DFT results

orthorhombic Cd2Hg2MgTe5 (010) surface (No. 44), 6.9-Å-thick slab by hybrid DFT (HSE06) => calculated band gap 1.8 eV
La6AlBi (P4/mmm), neutral Bi vacancy, 32-atom cell by r²SCAN+D3(BJ)+SOC => density of states within about 0.4 eV of the Fermi level 1.220 states/eV per atom
orthorhombic Au3Mn2Pd (No. 65) by DFT (PBEsol) => density of states within about 0.4 eV of the Fermi level 0.518 states/eV per atom, largest spin moment on one atom 3.979 μB
Hf2SnS6 (P-31m), sheet, 1 layer by rVV10 => cleavage energy 0.3 J/m2